Computed values

At the HSE06 on r²SCAN geometries level, an H atom (of a hydroxyl; nearest O at 0.986 and 1.92 Å; its O has Zn at 2.12 Å (which has 4 O), In at 2.29 Å (5 O), In at 2.60 Å (6 O)) at interstitial H (charge +1; as a hydroxyl; nearest metals Zn at 2.6 Å, Zn at 2.6 Å, In at 2.8 Å, In at 2.9 Å and Ga at 3.2 Å) in InGaZnO$_4$ (amorphous, low density, 5.24 g/cm³) (remark: such values missed their lab check, which had only other elements; a learned potential made the glass) shows a C_Q (e²qQ/h) of ²H of 0.238 MHz and an asymmetry parameter of the nuclear quadrupole interaction of 0.02. At the LAK on r²SCAN geometries level, an H atom (of a hydroxyl; nearest O at 0.971 and 2.55 Å; its O has In at 2.22 Å (which has 6 O), In at 2.29 Å (6 O), In at 2.36 Å (7 O)) at interstitial H (charge +1; as a hydroxyl; nearest metals In at 2.7 Å, Ga at 2.7 Å, In at 2.8 Å, In at 2.8 Å and Ga at 3.2 Å) in In-Ga-Zn oxide (amorphous, 4:2:3 metal atomic ratio) (remark: such values missed their lab check, which had only other elements; a learned potential made the glass) shows a C_Q (e²qQ/h) of ²H of 0.287 MHz and an asymmetry parameter of the nuclear quadrupole interaction of 0.03. According to HSE06 on r²SCAN geometries, an H atom (of a hydroxyl; nearest O at 0.967 and 2.58 Å; its O has Zn at 1.99 Å (which has 4 O), Zn at 2.03 Å (4 O), Zn at 2.09 Å (4 O)) at interstitial H (charge +1; as a hydroxyl; nearest metals Zn at 2.5 Å, Zn at 2.5 Å, Zn at 2.5 Å, Ga at 3.2 Å and Ga at 3.2 Å) in In-Ga-Zn oxide (amorphous, 1:2:1 metal atomic ratio) (remark: such values missed their lab check, which had only other elements; a learned potential made the glass) has a C_Q (e²qQ/h) of ²H of 0.301 MHz and an asymmetry parameter of the nuclear quadrupole interaction of 0.01. According to DFT (r2SCAN), an H atom (neighbours In at 1.77 Å (which has 4 O), Zn at 1.93 Å (4 O); nearest O at 2.43 and 2.78 Å) at an O vacancy holding one H (charge +1; as H on metal; the missing O was bonded to 2 In and 1 Zn; nearest metals In at 1.9 Å, Zn at 2.3 Å, In at 2.6 Å, Ga at 2.9 Å and Ga at 3.3 Å) in In-Ga-Zn oxide (amorphous, 3:2:1 metal atomic ratio) (remark: such values missed their lab check, which had only other elements; a learned potential made the glass; includes a lasting rearrangement of the glass) has a C_Q (e²qQ/h) of ²H of 0.069 MHz and an asymmetry parameter of the nuclear quadrupole interaction of 0.11. According to HSE06 on r²SCAN geometries, an H atom (of a hydroxyl; nearest O at 0.976 and 2.20 Å; its O has Zn at 2.01 Å (which has 5 O), Zn at 2.05 Å (4 O), Zn at 2.12 Å (5 O)) at an O vacancy holding two H (charge +2; as one H on metal and a hydroxyl; the missing O was bonded to 4 Zn; nearest metals Zn at 2.0 Å, Zn at 2.3 Å, Zn at 2.3 Å, Zn at 2.3 Å and Zn at 3.5 Å) in In-Ga-Zn oxide (amorphous, 1:1:4 metal atomic ratio) (remark: such values missed their lab check, which had only other elements; a learned potential made the glass) has a C_Q (e²qQ/h) of ²H of 0.269 MHz and an asymmetry parameter of the nuclear quadrupole interaction of 0.04. According to DFT (r2SCAN), an H atom (neighbours In at 1.89 Å (which has 5 O), In at 2.04 Å (5 O); nearest O at 2.60 and 2.61 Å) at interstitial H (charge -1; as H on metal; nearest metals In at 1.9 Å, In at 2.0 Å, In at 2.9 Å, In at 3.1 Å and In at 3.1 Å) in In$_2$O$_3$ (amorphous) (remark: such values missed their lab check, which had only other elements; a learned potential made the glass; usually not the lowest form at this charge) has a C_Q (e²qQ/h) of ²H of 0.035 MHz and an asymmetry parameter of the nuclear quadrupole interaction of 0.69. According to DFT (r2SCAN), an H atom (of a hydroxyl; nearest O at 0.974 and 2.18 Å; its O has Ga at 2.04 Å (which has 5 O), Ga at 2.07 Å (5 O), Zn at 2.13 Å (5 O)) at interstitial H (charge +1; as a hydroxyl; nearest metals Ga at 2.3 Å, Zn at 2.4 Å, Ga at 2.5 Å, Ga at 2.9 Å and In at 3.3 Å) in In-Ga-Zn oxide (amorphous, 2:1:2 metal atomic ratio) (remark: such values missed their lab check, which had only other elements; a learned potential made the glass; includes a lasting rearrangement of the glass) has a C_Q (e²qQ/h) of ²H of 0.272 MHz and an asymmetry parameter of the nuclear quadrupole interaction of 0.04. According to DFT (r2SCAN), an H atom (neighbours Zn at 1.66 Å (which has 3 O), In at 2.07 Å (5 O); nearest O at 2.55 and 2.58 Å) at interstitial H (charge -1; as H on metal; nearest metals Zn at 1.7 Å, In at 2.1 Å, Ga at 2.2 Å, In at 3.2 Å and In at 3.7 Å) in In-Ga-Zn oxide (amorphous, 4:1:1 metal atomic ratio) (remark: such values missed their lab check, which had only other elements; a learned potential made the glass; usually not the lowest form at this charge; includes a lasting rearrangement of the glass) has a C_Q (e²qQ/h) of ²H of 0.052 MHz and an asymmetry parameter of the nuclear quadrupole interaction of 0.50. At the HSE06 on r²SCAN geometries level, an H atom (of a hydroxyl; nearest O at 1.048 and 1.34 Å; its O has In at 2.17 Å (which has 6 O), In at 2.17 Å (5 O), In at 2.18 Å (5 O)) at interstitial H (charge -1; as a hydroxyl; nearest metals In at 2.7 Å, In at 2.8 Å, In at 2.8 Å, In at 2.8 Å and In at 2.9 Å) in amorphous In-Zn-O with In:Zn = 5:1 (remark: such values missed their lab check, which had only other elements; a learned potential made the glass; metals trap two of the electrons, and in HSE06 such forms are almost never as stable as charge +1; includes a lasting rearrangement of the glass) shows a C_Q (e²qQ/h) of ²H of 0.110 MHz and an asymmetry parameter of the nuclear quadrupole interaction of 0.01. At the LAK on r²SCAN geometries level, an H atom (neighbours Zn at 1.78 Å (which has 3 O), Zn at 1.83 Å (3 O), Zn at 1.93 Å (3 O); nearest O at 2.91 and 2.98 Å) at an O vacancy holding one H (charge +1; as H on metal; the missing O was bonded to 4 Zn; nearest metals Zn at 1.8 Å, Zn at 1.9 Å, Zn at 1.9 Å, Zn at 2.7 Å and Ga at 3.8 Å) in amorphous Ga-Zn-O with Ga:Zn = 1:5 (remark: such values missed their lab check, which had only other elements; a learned potential made the glass) shows a C_Q (e²qQ/h) of ²H of -0.037 MHz and an asymmetry parameter of the nuclear quadrupole interaction of 0.25. At the LAK on r²SCAN geometries level, an H atom (neighbours In at 1.89 Å (which has 5 O), In at 1.95 Å (4 O), In at 2.44 Å (5 O); nearest O at 2.43 and 2.54 Å) at interstitial H (charge -1; as H on metal; nearest metals In at 1.9 Å, In at 1.9 Å, In at 2.4 Å, Zn at 2.7 Å and In at 3.0 Å) in amorphous In-Ga-Zn oxide (In:Ga:Zn = 10:1:1) (remark: such values missed their lab check, which had only other elements; a learned potential made the glass; usually not the lowest form at this charge) shows a C_Q (e²qQ/h) of ²H of 0.063 MHz and an asymmetry parameter of the nuclear quadrupole interaction of 0.23. At the LAK on r²SCAN geometries level, an H atom (neighbours In at 1.79 Å (which has 5 O), Ga at 1.84 Å (4 O); nearest O at 2.37 and 2.44 Å) at interstitial H (charge -1; as H on metal; nearest metals In at 1.8 Å, Ga at 1.8 Å, In at 3.1 Å, Ga at 3.1 Å and In at 3.4 Å) in amorphous In-Ga-Zn oxide (In:Ga:Zn = 3:1:1) (remark: such values missed their lab check, which had only other elements; a learned potential made the glass; usually not the lowest form at this charge) shows a C_Q (e²qQ/h) of ²H of 0.059 MHz and an asymmetry parameter of the nuclear quadrupole interaction of 0.43. At the DFT (r2SCAN) level, an H atom (neighbours Zn at 1.61 Å (which has 3 O), Zn at 1.65 Å (3 O); nearest O at 2.27 and 2.34 Å) at interstitial H (charge -1; as H on metal; nearest metals Zn at 1.6 Å, Zn at 1.7 Å, In at 2.7 Å, Zn at 2.7 Å and In at 2.8 Å) in amorphous In-Zn oxide (In:Zn = 1:3) (remark: such values missed their lab check, which had only other elements; a learned potential made the glass; usually not the lowest form at this charge) shows a C_Q (e²qQ/h) of ²H of 0.056 MHz and an asymmetry parameter of the nuclear quadrupole interaction of 0.77. At the LAK on r²SCAN geometries level, an H atom (neighbours Ga at 1.54 Å (which has 3 O), Ga at 1.92 Å (4 O); nearest O at 2.38 and 2.50 Å) at interstitial H (charge -1; as H on metal; nearest metals Ga at 1.5 Å, Ga at 1.9 Å, Ga at 3.1 Å, Ga at 3.6 Å and In at 3.8 Å) in In-Ga-Zn oxide (amorphous, 2:3:1 metal atomic ratio) (remark: such values missed their lab check, which had only other elements; a learned potential made the glass; usually not the lowest form at this charge; includes a lasting rearrangement of the glass) shows a C_Q (e²qQ/h) of ²H of 0.100 MHz and an asymmetry parameter of the nuclear quadrupole interaction of 0.16. According to HSE06 on r²SCAN geometries, an H atom (of a hydroxyl; nearest O at 1.005 and 1.66 Å; its O has In at 2.13 Å (which has 5 O), In at 2.13 Å (6 O), In at 2.53 Å (3 O)) at interstitial H (charge -1; as a hydroxyl; nearest metals In at 2.6 Å, In at 2.6 Å, Ga at 2.6 Å, In at 3.0 Å and In at 3.1 Å) in In-Ga-Zn oxide (amorphous, 2:1:1 metal atomic ratio) (remark: such values missed their lab check, which had only other elements; a learned potential made the glass; it may ionize in a larger cell; metals trap two of the electrons, and in HSE06 such forms are almost never as stable as charge +1; includes a lasting rearrangement of the glass) has a C_Q (e²qQ/h) of ²H of 0.184 MHz and an asymmetry parameter of the nuclear quadrupole interaction of 0.05. At the HSE06 on r²SCAN geometries level, an H atom (of a hydroxyl; nearest O at 0.981 and 1.87 Å; its O has Ga at 1.89 Å (which has 4 O), Zn at 1.99 Å (4 O), Zn at 2.12 Å (5 O)) at interstitial H (charge -1; as a hydroxyl; nearest metals Ga at 2.3 Å, Zn at 2.4 Å, Zn at 2.5 Å, Zn at 2.6 Å and Zn at 2.6 Å) in In-Ga-Zn oxide (amorphous, 1:3:6 metal atomic ratio) (remark: such values missed their lab check, which had only other elements; a learned potential made the glass; metals trap two of the electrons, and in HSE06 such forms are almost never as stable as charge +1; includes a lasting rearrangement of the glass) shows a C_Q (e²qQ/h) of ²H of 0.245 MHz and an asymmetry parameter of the nuclear quadrupole interaction of 0.08. At the DFT (r2SCAN) level, an H atom (neighbours Zn at 1.58 Å (which has 3 O), Zn at 1.86 Å (4 O); nearest O at 2.38 and 2.58 Å) at interstitial H (charge -1; as H on metal; nearest metals Zn at 1.6 Å, Zn at 1.9 Å, Zn at 2.8 Å, Zn at 3.0 Å and In at 3.1 Å) in In-Ga-Zn oxide (amorphous, 2:1:3 metal atomic ratio) (remark: such values missed their lab check, which had only other elements; a learned potential made the glass; the structure isn't a minimum in HSE06; usually not the lowest form at this charge) shows a C_Q (e²qQ/h) of ²H of 0.084 MHz and an asymmetry parameter of the nuclear quadrupole interaction of 0.09. According to LAK on r²SCAN geometries, an H atom (of a hydroxyl; nearest O at 0.973 and 2.27 Å; its O has Zn at 2.10 Å (which has 4 O), In at 2.25 Å (6 O), In at 2.32 Å (6 O)) at interstitial H (charge +1; as a hydroxyl; nearest metals Zn at 2.3 Å, Zn at 2.5 Å, In at 2.5 Å, In at 2.7 Å and In at 2.9 Å) in In-Ga-Zn oxide (amorphous, 5:1:6 metal atomic ratio) (remark: such values missed their lab check, which had only other elements; a learned potential made the glass) has a C_Q (e²qQ/h) of ²H of 0.276 MHz and an asymmetry parameter of the nuclear quadrupole interaction of 0.04. At the DFT (r2SCAN) level, an H atom (neighbours Ga at 1.55 Å (which has 4 O); nearest O at 2.33 and 2.43 Å) at interstitial H (charge -1; as H on metal; nearest metals Ga at 1.5 Å, Zn at 2.6 Å, Ga at 3.0 Å, Ga at 3.0 Å and Ga at 3.1 Å) in amorphous In-Ga-Zn oxide (In:Ga:Zn = 1:3:2) (remark: such values missed their lab check, which had only other elements; a learned potential made the glass; usually not the lowest form at this charge) shows a C_Q (e²qQ/h) of ²H of 0.077 MHz and an asymmetry parameter of the nuclear quadrupole interaction of 0.07. According to DFT (r2SCAN), an H atom (neighbours Ga at 1.64 Å (which has 4 O), Ga at 1.85 Å (4 O); nearest O at 2.54 and 2.62 Å) at an O vacancy holding one H (charge +1; as H on metal; the missing O was bonded to 3 Ga; nearest metals Ga at 1.8 Å, Ga at 1.8 Å, Ga at 2.6 Å, Ga at 3.1 Å and Ga at 3.4 Å) in amorphous Ga2O3 (remark: such values missed their lab check, which had only other elements; a learned potential made the glass) has a C_Q (e²qQ/h) of ²H of 0.081 MHz and an asymmetry parameter of the nuclear quadrupole interaction of 0.17. At the DFT (r2SCAN) level, an H atom (neighbours In at 1.84 Å (which has 6 O), In at 2.00 Å (5 O); nearest O at 2.33 and 2.49 Å) at interstitial H (charge -1; as H on metal; nearest metals In at 1.8 Å, In at 2.0 Å, Ga at 2.8 Å, In at 3.0 Å and Ga at 3.7 Å) in amorphous In-Ga-O with In:Ga = 3:1 (remark: such values missed their lab check, which had only other elements; a learned potential made the glass; usually not the lowest form at this charge) shows a C_Q (e²qQ/h) of ²H of 0.049 MHz and an asymmetry parameter of the nuclear quadrupole interaction of 0.47. At the HSE06 on r²SCAN geometries level, an H atom (neighbours Zn at 1.65 Å (which has 3 O), Zn at 1.67 Å (3 O); nearest O at 2.88 and 2.96 Å) at an O vacancy holding one H (charge -1; as H on metal; the missing O was bonded to 1 In and 2 Zn; nearest metals Zn at 1.9 Å, Zn at 2.3 Å, Zn at 2.9 Å, In at 2.9 Å and Zn at 3.3 Å) in amorphous In-Ga-Zn oxide (In:Ga:Zn = 1:1:2) (remark: such values missed their lab check, which had only other elements; a learned potential made the glass; it may ionize in a larger cell; metals trap two of the electrons, and in HSE06 such forms are almost never as stable as charge +1; includes a lasting rearrangement of the glass; the sign means little, as η is near 1) shows a C_Q (e²qQ/h) of ²H of -0.048 MHz and an asymmetry parameter of the nuclear quadrupole interaction of 0.96. According to LAK on r²SCAN geometries, an H atom (neighbours Ga at 1.56 Å (which has 3 O); nearest O at 2.76 and 2.77 Å) at an O vacancy holding two H (charge +2; as one H on metal and a hydroxyl; the missing O was bonded to 3 Ga; nearest metals Ga at 1.8 Å, Ga at 2.4 Å, Ga at 2.8 Å, Ga at 2.9 Å and Ga at 3.1 Å) in In-Ga-Zn oxide (amorphous, 1:4:1 metal atomic ratio) (remark: such values missed their lab check, which had only other elements; a learned potential made the glass) has a C_Q (e²qQ/h) of ²H of 0.079 MHz and an asymmetry parameter of the nuclear quadrupole interaction of 0.06. According to HSE06 on r²SCAN geometries, an H atom (neighbours Zn at 1.65 Å (which has 3 O), In at 1.94 Å (5 O); nearest O at 2.43 and 2.53 Å) at interstitial H (charge -1; as H on metal; nearest metals Zn at 1.6 Å, In at 1.9 Å, Zn at 2.4 Å, Zn at 2.7 Å and In at 2.8 Å) in amorphous In-Zn-O with In:Zn = 1:1 (remark: such values missed their lab check, which had only other elements; a learned potential made the glass; usually not the lowest form at this charge) has a C_Q (e²qQ/h) of ²H of 0.050 MHz and an asymmetry parameter of the nuclear quadrupole interaction of 0.54. At the DFT (r2SCAN) level, an H atom (of a hydroxyl; nearest O at 0.983 and 1.81 Å; its O has Zn at 1.98 Å (which has 4 O), In at 2.16 Å (5 O)) at interstitial H (charge -1; as a hydroxyl; nearest metals In at 2.5 Å, Zn at 2.5 Å, In at 2.9 Å, Zn at 3.0 Å and In at 3.2 Å) in amorphous In-Ga-Zn oxide (In:Ga:Zn = 2:2:1) (remark: such values missed their lab check, which had only other elements; a learned potential made the glass; metals trap two of the electrons, and in HSE06 such forms are almost never as stable as charge +1; includes a lasting rearrangement of the glass) shows a C_Q (e²qQ/h) of ²H of 0.243 MHz and an asymmetry parameter of the nuclear quadrupole interaction of 0.06. At the LAK on r²SCAN geometries level, an H atom (neighbours In at 1.90 Å (which has 4 O), In at 2.05 Å (5 O); nearest O at 2.66 and 2.71 Å) at an O vacancy holding one H (charge -1; as H on metal; the missing O was bonded to 4 In; nearest metals In at 2.1 Å, In at 2.3 Å, In at 2.3 Å, In at 2.6 Å and Ga at 3.1 Å) in amorphous In-Ga-O with In:Ga = 1:1 (remark: such values missed their lab check, which had only other elements; a learned potential made the glass; it may ionize in a larger cell; metals trap two of the electrons, and in HSE06 such forms are almost never as stable as charge +1) shows a C_Q (e²qQ/h) of ²H of 0.051 MHz and an asymmetry parameter of the nuclear quadrupole interaction of 0.33.